Simulation summary

With PBEsol (partly with r2SCAN force constants) + T-matrix and Boltzmann transport, we obtain for F on O's site in monoclinic HfO2 in P21/c (threefold O site, charge -1, no free-carrier scattering, averaged over directions) (remark: the same calculation in r2SCAN missed its lab check on dopants that give free carriers; the defect's scattering is probably a little low; the change in the bonds probably reaches beyond the atoms calculated; the host's anharmonic force constants fit less well than usual; sensitive to a small gap between the defect's levels) a threshold defect concentration (lowering the lattice thermal conductivity at 300 K by 10%) of 5.8e+19 cm⁻³ and a threshold defect concentration (lowering the lattice thermal conductivity at 300 K by 50%) of 8.8e+20 cm⁻³.

Calculations on [Zn(H$_{3}$SiO$_{4}$)(H$_{2}$O)$_{5}$]⁺(aq) (octahedral, singlet, ligand bound by 1 O, protonated at O ×3; ligand, in any protonation state: silicate) with B3LYP-D4/C-PCM with no outer waters yield a bond length from Zn to the ligand's O of 1.988 Å, a shortest bond length from Zn to water of 2.150 Å and a longest bond length from Zn to water of 2.187 Å.

Calculations on an O vacancy in an Mo(110)-electrode stack of (010) m-HfO$_{2}$ holding 5.6 more O per nm² (interface 2, 1.7 Å from the electrode's outermost plane, site bonded to 2 Hf and 2 Mo, 9.4×10¹³ /cm²) with LAK (remark: one site in one model; only its sign was checked against measurements) yield a shift of the electron barrier (positive if the effective work function rises) of -0.06 eV.

With DFT (PBEsol), we obtain for wurtzite MgO (no external stress) (remark: not checked against measurements; the wurtzite cell's phonons weren't tested) an energy relative to the rock-salt phase of 132.8 meV per formula unit.

With ωB97M-V//ωB97X-D3(BJ), we obtain for the gas-phase dissociative electron attachment e⁻ + PMe2(NEt2) → PMe(NEt2) + CH3⁻ (remark: not checked against measurements) a thermochemical threshold energy at 0 K of 2.92 eV.

With ωB97M-V//ωB97X-D3(BJ), we obtain for Cl⁻ formation from gas-phase MoCl$_{4}$(OH)⁻ by neutral loss of MoCl$_{3}$(OH) (remark: not checked against measurements) a dissociation energy at 0 K of 2.65 eV.

With ωB97M-V//ωB97X-D3(BJ), we obtain for the reactant complex of the gas-phase reaction Hf(CH3O)(MeCp)2(CH3) + HOSiH2OSiH2OH → Hf(OSiH2OSiH2OH)(CH3O)(MeCp)2 + CH4 (singlet; second reactant: a molecular model of a pair of neighbouring silanols; surface modeled: silica) (remark: not checked against measurements) an enthalpy at 298 K relative to the separated reactants of -58.9 kJ/mol.

Calculations on a substrate-free Hf$_{0.5}$Zr$_{0.5}$O$_{2}$ film 4 cation layers thick, cut parallel to the (001) plane of the tetragonal P42/nmc crystal (Miller indices referred to a 3.6 × 3.6 × 5.2 Å cell, alternating Hf and Zr planes, clean surface) with r2SCAN on r2SCAN+rVV10 geometries (remark: not checked against measurements) yield an energy of the crystal that it was cut from relative to the bulk monoclinic (P21/c) phase of 113.7 meV per cation.

Calculations on the gas-phase reaction Ga(NH2)2(NMe2) → Ga(NH2)(NMe2) + NH2 with r2SCAN-D4//PBE0-D3(BJ) (remark: not checked against measurements) yield a bond dissociation enthalpy at 298 K of 347.9 kJ/mol.

Calculations on the reaction CH3* + H* → CH4(g) (recombinative desorption) at the two atoms of the upper terrace's last dimer (Si-CH3 and Ge-H) on otherwise H-covered Si(001)-(2×1) with SB steps (rebonded) (surface cell area 4.73 nm²) with r2SCAN+rVV10 yield a zero-point correction to the activation barrier of -0.08 eV and a zero-point correction to the reaction energy (to the separated products) of 0.01 eV.

With DD-PBE0 on HSE06 geometries, we obtain for Mg on In's site next to a vacancy of In in bixbyite In2O3 in Ia-3 (charge -1, spin 1/2, on the In site with 6 O at a mean 2.18 Å and the In site with 6 O at a mean 2.19 Å, about C1 symmetry, nucleus: O with 4 In at 2.16 to 2.26 Å, 3.61 Å from the atom with the most spin) an isotropic ¹⁷O hyperfine coupling a of -5.17 MHz, an axial ¹⁷O hyperfine coupling b (A∥ = a + 2b) of -3.04 MHz, a quadrupole coupling eQVzz/h of ¹⁷O of -1.27 MHz and a net spin on the atom (in its Voronoi cell) of 0.016 electrons.

With r2SCAN+rVV10, we obtain for an SnS-type monolayer of SnS (at +2% strain along the zigzag axis with the other axis held, relaxed from a polar start) (remark: not checked against measurements) a 2D stress along the armchair axis (positive if tensile) of 0.32 N/m and a 2D stress along the zigzag axis (positive if tensile) of 0.78 N/m.

Calculations on C15 CaPt$_{2}$ in Fd-3m (r2SCAN lattice parameters and atomic positions) with LAK + Boltzmann transport with a constant mean free path (remark: not checked against measurements) yield a transverse orbital magnetoresistance Δρ/ρ (averaged over three axes, with field times mean free path at 100 T nm) of 1.9 %, a transverse orbital magnetoresistance Δρ/ρ (averaged over three axes, with field times mean free path at 1000 T nm) of 50 %, a longitudinal orbital magnetoresistance Δρ/ρ (averaged over three axes, with field times mean free path at 100 T nm) of 1.3 % and a longitudinal orbital magnetoresistance Δρ/ρ (averaged over three axes, with field times mean free path at 1000 T nm) of 26 %.

Calculations on the oxidation by aqueous H$_{2}$O$_{2}$ of the Si–Si bond in silicon modeled as a SiH$_{2}$(OH)–SiH$_{2}$OH cluster (3 more waters included explicitly, 1 mol dm⁻³ etchant, oxidation proceeds stepwise) with ωB97M-V/C-PCM//B3LYP-D4 (remark: this method missed its lab check; in ωB97M-V/SMD it lies below a neighboring minimum, so is no barrier from that side) yield a Gibbs energy of the first transition state relative to the separated reactants (Si-O forms and 3 H transfers, 25 °C) of 81.3 kJ/mol and a Gibbs energy of the second transition state relative to the separated reactants (2 H transfers, 25 °C) of 82.7 kJ/mol.

Calculations on a Ga atom (bonded to 4 O; 3.96 Å from the defect) at an O vacancy (charge 0; the missing O was bonded to 2 In and 1 Ga; nearest metals Ga at 1.4 Å, In at 1.7 Å, In at 2.3 Å, Ga at 3.3 Å and Zn at 3.8 Å) in underdense amorphous InGaZnO$_{4}$ of density 4.75 g/cm³ with LAK on r2SCAN geometries (remark: such values missed their lab check; a learned potential made the glass) yield a quadrupole coupling C_Q of ⁷¹Ga of 12.8 MHz.

With transition-state theory on r2SCAN+rVV10, we obtain for HfCl4 adsorbed on a full inhibitor layer of butylphosphonic acid (bound by BuPO3H2 → PC4H10O3* + ½ H2; 5.4 per nm²) on bare Cu(111) (1.48 nm² cell, gas at 10 Pa) (remark: not checked against measurements; with estimated vibrations) a log10 of the equilibrium fractional coverage by the intact molecule, ignoring reactions (250 °C) of -10.4.

Calculations on an O atom (in C6H20HfN3O3Zr; bonded to H and Hf; accepting an H bond from O) of the adsorbed product of the step Hf-O-H* + Zr(NMe2)4 → Hf-O-Zr(NMe2)3* + HNMe2 (earlier: HfCl4 binds at O-H and loses Cl as HCl, then H2O replaces the grafted group's Cl with OH, releasing HCl (three times)) on α-cristobalite SiO2(101) with 4.9 single silanols per nm² (coverage 0.61 per nm²) with PBEsol ΔSCF on r2SCAN+rVV10 geometries (remark: not checked against measurements; the product may have lower forms) yield a core-level O 1s binding-energy shift (relative to O bonded to 2 H in gaseous H2O) of -1.98 eV.

Calculations on B in an interstitial site at the commensurate MoSi$_{2}$(110)/TiN(111) interface, MoSi$_{2}$ in its tetragonal form and TiN with N termination (1 solute per 0.71 nm², 4:9 surface unit cell match, twist angle 0.1°, TiN strain 0.9% and 0.6%) with r2SCAN meta-GGA (remark: not checked against measurements; an idealized interface, with no sites tried inside the TiN; the fracture surfaces are metastable) yield a free-surface segregation energy from an interstitial site in bulk MoSi2 (negative if bound) (solute on the TiN fracture surface) of -3.93 eV.

With r2SCAN on r2SCAN+rVV10 geometries, we obtain for a C atom (bonded to 3 H and N; one of 3 alike) of intact adsorbed NMe3 on clean C54 TiSi$_{2}$(001) surface (adsorbed at a surface density of 0.64 × 10¹⁴ per cm²) (remark: the thin slab distorts; the surface is metastable, as it has a lower form) a Bader charge of C (ground state) of 0.27 e, a Bader charge of C (with the core hole, counting its charge) of -0.83 e, an adsorbate's gain of Bader electrons with the core hole (which overstates the charge transfer) of 0.31 and a range of the initial-state C 1s shifts over the like atoms (highest less lowest) of 0.11 eV.

With PBEsol + Kubo-Greenwood, we obtain for randomly placed F atoms on C sites in TaC in Fm-3m (2.9 per 100 lattice sites, or 6% of the C sites, atoms at rest, averaged over directions) (remark: not checked against measurements) a residual resistivity of 52.2 μΩ cm and a residual resistivity per defect concentration of 18 μΩ cm per % of sites.

With HSE06 hybrid DFT, we obtain for an N atom (bonded to 1 H at 1.02 Å and 2 Si at 1.74 to 1.75 Å; 4.6 Å into the amorphous Si2N2O from the interface) in a stack of Si$_{2}$N$_{2}$O film on the Si(001) substrate (remark: one small model of the interface) an intrinsic-atomic-orbital (IAO) charge of N (ground state) of -1.03 e.

With r2SCAN+rVV10, we obtain for the etch step *Zr + *OH + HBr(g) → *Zr-Br + H2O(g) (HBr turning OH into H2O; once the site has reacted with 1 HBr) on clean m-ZrO$_{2}$(-111) (surface unit cell of 1.33 nm²) (remark: not checked against measurements) an activation barrier (from the adsorbed state) of 0.06 eV, a transition-state energy (relative to the separated reactants) of -0.38 eV, a reverse barrier (from the adsorbed products) of 0.49 eV and an overall barrier (largest rise from any state to a later one, desorption included) of 0.54 eV.

Calculations on an isolated Cl adatom on clean β-Mo$_{2}$N(001) with RPBE (remark: not checked against measurements) yield an adsorption energy from the free atom (negative if bound) of -3.571 eV.

Calculations on the gas-phase reaction BCl2 → BCl + Cl with CCSD(T)//PBE0-D3(BJ) (remark: not checked against measurements) yield a bond dissociation enthalpy at 298 K of 320.1 kJ/mol.

With ωB97X-D3(BJ), we obtain for gaseous MoEtCl3 (name: trichloro(ethyl)molybdenum) a Hirshfeld charge on the Mo atom of 0.62 e, a Hirshfeld charge on the ethyl ligand of -0.08 e, a Hirshfeld charge on each Cl atom of -0.18 e, a Hirshfeld spin population on the Mo atom of 1.62, a Hirshfeld spin population on the ethyl ligand of 0.05 and a Hirshfeld spin population on each Cl atom of 0.11.

Calculations on cluster of 5 Ag atoms on Ti(0001) (lowest total energy among the structures sampled, no cluster-surface reaction) with RPBE (remark: the same calculation in r2SCAN+rVV10 missed its lab check; the slab's magnetism may be an artefact) yield a binding energy per atom against isolated adatoms (positive if bound) of 0.05 eV, an energy per atom relative to the bulk metal of -0.44 eV, a binding energy per atom against free atoms (positive if bound) of 2.46 eV and an energy to split into adsorbed clusters of 3 and 2 atoms of -0.01 eV.

With PW6B95-D3(BJ)//ωB97X-D3(BJ), we obtain for the gas-phase reaction Si(OCH3)3(CH2CH2CH3) + cyclo[OSiH2OSiH2OSiH2] → Si(OCH3)2(CH2CH2CH3)(OSiH2OSiH2OSiH2OCH3) (second reactant: a molecular model of a siloxane ring of three Si; surface modeled: silica) (remark: not checked against measurements; a lower saddle may exist) a transition-state enthalpy at 298 K (relative to the separated reactants, singlet path, step 1 of 2) of 28.3 kJ/mol.

Calculations on an In atom (bonded to 6 O; 3.39 Å from the defect) at an O vacancy (charge 0; the missing O was bonded to 1 In and 2 Ga; nearest metals Ga at 1.6 Å, In at 1.7 Å, Ga at 2.4 Å, Zn at 2.6 Å and In at 3.4 Å) in amorphous phase of In-Ga-Zn-O with 3:1:1 cation stoichiometry with LAK on r2SCAN geometries (remark: such values missed their lab check, which had only other elements; a learned potential made the glass) yield a quadrupole coupling C_Q of ¹¹⁵In of 167 MHz.

Calculations on the reaction Ir(acac)* → Ir(CH3C(O)CHC(CH2)O)* + H* on Al/Ir-terminated IrAl(110) (acac: acetylacetonate) with harmonic transition-state theory on r2SCAN+rVV10//rev-vdW-DF2 (remark: the same calculation in rev-vdW-DF2 missed its lab check on barriers) yield a log10 of the forward rate constant in s⁻¹ (200 °C) of 6.5, a log10 of the forward rate constant in s⁻¹ (300 °C) of 7.5, a log10 of the forward rate constant in s⁻¹ (400 °C) of 8.3 and a log10 of the backward rate constant in s⁻¹ (300 °C, per site at unit coverages) of 3.8.

With ωB97X-D3(BJ), we obtain for gaseous Mg(OEt)⁺ (singlet, cation of: ethoxomagnesium) a zero-point energy of 1.905 eV.

With B2GP-PLYP-D3(BJ)//ωB97X-D3(BJ), we obtain for the gas-phase dissociative ionization e⁻ + SiMe2(NC4H8) → SiMe2 + NC4H8⁺ (rearranged) + 2 e⁻ (ligand: pyrrolidino) (remark: not checked against measurements) a thermochemical threshold energy at 0 K of 8.14 eV.

Calculations on C$_{2}$H$_{6}$ on Ir(211) with rev-vdW-DF2 yield a shortest bond from adsorbate H to surface Ir of 1.98 Å, a longest C-H bond length within the adsorbate of 1.15 Å and a C-C bond length within the adsorbate of 1.52 Å.